When C on O's site next to a vacancy of O in monoclinic HfO2 [P21/c] is calculated with hybrid DFT (HSE06) (remark: C_O–v_O(+8) may not be converged; C_O–v_O(+6) may not be converged), the transition level above valence band (+8/+6) is 1.19 eV and the transition level below conduction band (+8/+6) is 4.50 eV.